Computed values

Within DFT-HSE06, hexagonal Au3 Ga2 Pd3 (P6̄2m) (remark: doubtful: it includes the strain energy of another functional's geometry) is found to have an E_f of -0.47 eV atom⁻¹.
Within HSE06+D3(BJ), a sheet of TiTe5 (Cmcm) (1 layer) (remark: doubtful: it includes the strain energy of another functional's geometry) is found to have an E_f of -0.22 eV atom⁻¹.
BeZnGe2N4 (Ama2) was studied in DFT (LDA) (remark: doubtful: it includes the strain energy of another functional's geometry), where its E_f equals -0.60 eV atom⁻¹.
tetragonal Ba1 Ca1 Zn1 (P4/nmm) was studied in PET-OMat-S (machine-learned potential), where its E_f equals -0.14 eV atom⁻¹.
Within DFT-r2SCAN, CdCo2F6 (P-31m) is found to have an E_f of -2.31 eV atom⁻¹.
cubic Cu3 In1 Se4 Ti1 (P4̄3m) was studied in SCAN, where its E_f equals -0.48 eV atom⁻¹.
orthorhombic Fe11 Si1 (Cmmm) was studied in DFT-HSE06 (remark: doubtful: it includes the strain energy of another functional's geometry), where its E_f equals 0.02 eV atom⁻¹.
Within DFT-HSE06, hexagonal Pt3 Sr2 Zn6 (P6̄2m) (remark: doubtful: it includes the strain energy of another functional's geometry) is found to have an E_f of -0.55 eV atom⁻¹.
Within DFT-r2SCAN, trigonal Hf1 O1 Zr1 (P3m1) is found to have an E_f of -1.94 eV atom⁻¹.
orthorhombic Cd1 Cu2 Ge1 Se2 Te2 (Fmm2) was studied in PET-MAD-S 1.6 (machine-learned potential), where its E_f equals -0.31 eV atom⁻¹.
trigonal Ca6 Cl6 O2 S1 (P3̄1m) was studied in rev-vdW-DF2 (remark: doubtful: it includes the strain energy of another functional's geometry), where its E_f equals -2.61 eV atom⁻¹.
Within SevenNet-l3i5 (machine-learned potential), hexagonal Al2 Fe1 Ta6 (P6̄2m) is found to have an E_f of -0.19 eV atom⁻¹.
rhombohedral C1 Ir1 V2 (R3m) was studied in DFT-r2SCAN, where its E_f equals -0.63 eV atom⁻¹.
Within mBEEF, Mg2Cd2Hg4Te7Se (I4mm) (remark: doubtful: it includes the strain energy of another functional's geometry) is found to have an E_f of -0.30 eV atom⁻¹.
Hg2ZnSeTe2 (Cm) was studied in MS1 (remark: doubtful: it includes the strain energy of another functional's geometry), where its E_f equals -0.31 eV atom⁻¹.
Within DFT-HSE06, tetragonal Au3 Ca2 Ga4 In1 (P4̄m2) (remark: doubtful: it includes the strain energy of another functional's geometry) is found to have an E_f of -0.52 eV atom⁻¹.
Within WC, orthorhombic Al4 Cr1 Mo1 Ru6 (Amm2) (remark: doubtful: it includes the strain energy of another functional's geometry) is found to have an E_f of -0.49 eV atom⁻¹.
orthorhombic In3 Ir1 (Pnma) was studied in DFT-HSE06 (remark: doubtful: it includes the strain energy of another functional's geometry), where its E_f equals -0.30 eV atom⁻¹.
Within BEEF-vdW, CaLa2Ir (R-3m) (remark: doubtful: it includes the strain energy of another functional's geometry) is found to have an E_f of -0.40 eV atom⁻¹.
A 2D form of monoclinic Br6 Mg2 Ni1 (C2/m) (layer number N = 1) was studied in r2SCAN+rVV10, where its E_f equals -1.52 eV atom⁻¹.
Within MACE-MPA-0 (machine-learned potential), CoNi2Au3Sn6 (C2/m) is found to have an E_f of -0.20 eV atom⁻¹.
hexagonal Al2 Sr1 (P6/mmm) was studied in DFT-PBEsol, where its E_f equals -0.21 eV atom⁻¹.
Sc4PdAg3 (P4/mmm) was studied in DFT-r2SCAN, where its E_f equals -0.45 eV atom⁻¹.
Within BEEF-vdW, rhombohedral Ga1 In2 Sr4 (R3̄m) (remark: doubtful: it includes the strain energy of another functional's geometry) is found to have an E_f of -0.32 eV atom⁻¹.
tetragonal La1 Mg2 Pd2 (I4/mmm) was studied in DFT-PBEsol, where its E_f equals -0.61 eV atom⁻¹.
tetragonal Ni1 Pd5 (P4/mmm) was studied in PET-OMat-S (machine-learned potential), where its E_f equals 0.00 eV atom⁻¹.
Within SevenNet-l3i5 (machine-learned potential), monoclinic Ir1 P1 Te1 (P2₁/c) is found to have an E_f of -0.52 eV atom⁻¹.
tetragonal Sc2 Zn1 Zr1 (P4/mmm) was studied in optB88-vdW (remark: doubtful: it includes the strain energy of another functional's geometry), where its E_f equals -0.22 eV atom⁻¹.
monoclinic Cs1 Se2 Ti1 (C2/c) was studied in DFT (LDA) (remark: doubtful: it includes the strain energy of another functional's geometry), where its E_f equals -1.17 eV atom⁻¹.
Within DFT-r2SCAN, monoclinic Cs2 K2 P3 Sb1 Zn4 (Cm) is found to have an E_f of -0.52 eV atom⁻¹.
Within DFT (LDA), ScPt3Ga3 (R-3) (remark: doubtful: it includes the strain energy of another functional's geometry) is found to have an E_f of -0.80 eV atom⁻¹.
Within DFT-PBEsol, Fe13Co2Ir (P4/mmm) is found to have an E_f of -0.01 eV atom⁻¹.